DFT results

r2SCAN+rVV10 run on clean m-ZrO2(-111), ligand transfer O* + PCl3 → O-PCl2* + Cl*, which hands Cl to a top Zr atom (originally bonded to 6 O), 1.33 nm² slab cell (remark: not checked against measurements; other bonds change too) finished: reaction energy relative to the separated reactants = -2.92 eV
optB88-vdW//rev-vdW-DF2 run on the reaction Hf(NH3)Cl3* → Hf(HCl)(NH2)Cl2* on Hf/N-terminated HfN(100) (remark: this method puts whole depositions too far uphill) finished: energy of reaction with all species adsorbed separately = 1.62 eV
optB88-vdW//rev-vdW-DF2 run on the reaction cyclo[CH2CH2CHCHCH2CHCHCH]* + O* → cyclo[CH2CHCHCH2CHCHCHCH]* + OH* on Rh(100) (remark: not checked against measurements) finished: energy of reaction with all species adsorbed separately = -0.59 eV
r2SCAN+rVV10//rev-vdW-DF2 run on reaction Co(tmeda)Cl2* + SiH3* → Co(tmeda)Cl* + SiH3Cl* on Si-terminated CoSi2(111), tmeda: tetramethylethylenediamine (remark: this method puts whole depositions too far uphill) finished: energy of reaction with all species adsorbed separately = 0.92 eV
HSE06-D3(BJ)//r2SCAN+rVV10 run on (0001) surface of LaF3, ligand transfer F* + CCl4 → Cl* + CFCl3, which hands Cl to a top La atom (originally bonded to 9 F), 1.33 nm² slab cell (remark: not checked against measurements; other bonds change too) finished: reaction energy at infinite separation of both reactants and products = -0.48 eV, reaction energy before product desorption, relative to the separated reactants = -0.97 eV, ΔE_des of the gaseous product = 0.49 eV
RPBE//r2SCAN+rVV10 run on Ru(10-10) with a terrace F coverage of 1.1 nm⁻², etch step *RuO + *F → RuOF(g) (the Ru is an adatom, and takes F from the terrace), 0.92 nm² slab cell (remark: not checked against measurements; its electronic state is in doubt; r2SCAN+rVV10's magnetism here may be an artefact; the product is barely a minimum) finished: ΔE_rxn before desorption of the products = 0.44 eV
rev-vdW-DF2 run on reaction Cu(P(CH3)3)(Cp)* → Cu(P(CH3)3)* + (Cp)* on Al/Cu-terminated θ-CuAl2(101) (remark: this method puts whole depositions too far uphill; a bond is so stretched that an adsorbate may be little more than its pieces) finished: energy of reaction with all species adsorbed separately = -0.94 eV
r2SCAN+rVV10 run on otherwise H-terminated Ge(001)-(2×1), reaction Br* + H* → HBr(g) (recombinative desorption) at neighbouring atoms of two dimers in one row (Ge-Br and Sn-H), in-plane supercell area 2.56 nm² (remark: not checked against measurements) finished: ΔE to the non-interacting products (reaction energy) = 2.12 eV, energy of reaction to the adsorbed products (desorption not included) = 1.76 eV, energy of desorption of the gaseous product = 0.37 eV
rev-vdW-DF2//r2SCAN+rVV10 run on RuAl(110) with 1.0 F per nm² on its terrace, etch step *RuF + *F → RuF2(g) (the Ru is an adatom, and takes F from the terrace), 1.00 nm² cell (remark: not checked against measurements; its electronic state is in doubt; r2SCAN+rVV10's magnetism here may be an artefact; the product is barely a minimum) finished: ΔE_rxn before desorption of the products = 0.94 eV
RPBE//r2SCAN+rVV10 run on clean alpha-Al2O3 (1-102), etch step *OH + *OH → *O + H2O(g) (H2O forming from OH and a neighbouring OH; once the site has reacted with 2 HF), A_cell = 1.22 nm² (remark: not checked against measurements; the initial surface may have a lower form; the product is barely a minimum) finished: ΔE_r with products still adsorbed = 1.33 eV
r2SCAN+rVV10 run on amorphous As2Se3, reaction Se-Se + H2O → Se-OH + H-Se of one molecule with one Se-Se bond, lowest found in a search over such bonds (remark: this method missed its lab check on reaction energies; a learned potential made the glass) finished: reaction energy relative to the gas-phase molecule and the pristine glass (negative = exothermic) = 0.90 eV
optB88-vdW//rev-vdW-DF2 run on reaction SiI2N(C(CH3)(NCH(CH3)2))(CH(CH3)2)* → iPr-amd* + SiI2* on Ni/Si-terminated NiSi(010) (axes b < a < c), iPr-amd: N,N'-diisopropylacetamidinate (remark: not checked against measurements) finished: energy of reaction with all species adsorbed separately = -1.13 eV